Computed values

* VRh2 (space group #63), partner: Cu(111), face: (0 0 1): r2SCAN+rVV10 interfacial adhesion work W_adh with Cu(111) at the r²SCAN+rVV10 level 4.12 J/m²
* La2Ni4ZnGe3 (space group #115): r2SCAN+rVV10 interfacial adhesion work W_adh with Cu(111) at the r²SCAN+rVV10 level 2.86 J/m²
* TiTaSi (space group Fmmm), partner: Cu(111): r2SCAN+rVV10 interfacial adhesion work W_adh with Cu(111) at the r²SCAN+rVV10 level 4.70 J/m², adhesion-to-cohesion ratio for contact with copper (111) at the r²SCAN-rVV10 level 1.262
* Zr7N8 (space group #2): r2SCAN+rVV10 interfacial adhesion work W_adh with Cu(111) at the r²SCAN+rVV10 level 1.84 J/m², Cu(111) interface energy σ_int from r2SCAN+rVV10 1.69 J/m², adhesion-to-cohesion ratio for contact with copper (111) at the r²SCAN-rVV10 level 0.49
* MnP-type NiGe: r2SCAN+rVV10 interfacial adhesion work W_adh with Cu(111) at the r²SCAN+rVV10 level 2.53 J/m²
* ordered Ni3Ge0.5Si0.5 (space group #123): r2SCAN+rVV10 interfacial adhesion work W_adh with Cu(111) at the r²SCAN+rVV10 level 3.85 J/m², Cu(111) interface energy σ_int from r2SCAN+rVV10 0.33 J/m², adhesion-to-cohesion ratio for contact with copper (111) at the r²SCAN-rVV10 level 1.034